Calculated properties

We ran DFT-PBEsol on paired Al and Ta vacancies in tantalum trialuminide (I4/mmm) (Al3Ti-type structure) (remark: the same calculation in r2SCAN missed its lab check on diffusion in compounds; a lower path may exist) and found that its in-plane migration energy Em (⊥ c) is 2.37 eV, its Q⊥c (formation plus migration), stoichiometric crystal at 300 °C is 5.16 eV, its activation energy for migration along [001] is 3.43 eV, its activation energy for diffusion along c (formation + migration), stoichiometric crystal at 300 °C is 6.22 eV and its migration barrier along the c axis relative to the lowest metastable state on the path is 3.19 eV.

We ran RPBE on O2 adsorbed on TiN(111), with a full layer of NH in the places of the next N (coverage 1.08 per nm², intact) (remark: not checked against measurements; an idealized termination; a bond of the surface opens) and found that its adsorption energy, defined as E(adsorbate/surface) − E(surface) − E(free adsorbate) is -1.55 eV.

We ran DFT-r2SCAN on Al substituting for Mo at the (211) twin boundary in C11b MoSi2 (substituting on the most open Mo site, one solute atom per 0.85 nm²) (remark: not checked against measurements) and found that its solute binding energy relative to a substitutional site in bulk MoSi2, negative if bound is -1.01 eV.

When the gas-phase dissociative electron attachment e⁻ + Y(MeCp)2 → Y(MeCp)⁻ + MeCp is calculated with r2SCAN-D4//ωB97X-D3(BJ) (remark: not checked against measurements), the 0 K thermochemical limit for the reaction is 3.44 eV.

When an O atom (neighbours Zn at 1.87 Å (which has 4 O), In at 2.03 Å (5 O), In at 2.14 Å (6 O); 2.9 Å from the defect) at an O vacancy (charge +2; the missing O was bonded to 2 In and 1 Ga; nearest metals In at 2.2 Å, Ga at 2.5 Å, Zn at 3.2 Å, Zn at 3.3 Å and In at 3.3 Å) in amorphous indium gallium zinc oxide with an atomic ratio of In:Ga:Zn = 5:1:6 is calculated with HSE06 on r2SCAN geometries (remark: such values missed their lab check; a learned potential made the glass; includes a lasting rearrangement of the glass), the ¹⁷O quadrupolar coupling constant C_Q is 3.74 MHz and the quadrupole asymmetry parameter η is 0.89.

When a surface O atom (bonded to H and Si, and to Hf of the adsorbate; level with the adsorbate-free surface's top heavy atom) beside the adsorbed product of the step O-HfBr3* + H2O → O-HfBr2(OH)* + HBr (earlier: HfBr4 binds at O-H and loses Br as HBr) on α-cristobalite SiO2(101) slab with single (Q3) silanols at a coverage of 4.9 nm⁻² (0.61 nm⁻² coverage) is calculated with r2SCAN on r2SCAN+rVV10 geometries (remark: the product may have lower forms), the Bader charge on O in the ground state is -1.45 e and the Bader charge on O in the core-hole state, including the charge of the hole is -0.87 e.

We ran RPBE on rescaled r2SCAN geometries on an unsupported Ø 1.02 nm nanowire with [110] axial orientation, made of nickel disilicide (Fm-3m) (longitudinal transport at 300 K, one 24-atom Ni8Si16 unit per period) (remark: not checked against measurements) and found that its ballistic conductance is 6.01 G₀, its G_ballistic/A is 0.549 ×10¹⁵ S/m², its ballistic conductance per unit area normalised by its bulk value is 0.922 and its relative conductivity σ/σ_bulk (constant-τ approximation, same τ for both) is 0.931.

We ran DFT-r2SCAN on silicon-terminated MnP-type RhSi(001) with an atomically flat, uncontaminated surface (cleaved so that the top layer lies 0.93 Å above the next layer, (Rh), 1×1 cell) and found that its first-to-second-layer spacing relaxation, Δd12 (contraction negative) is -14.9 %.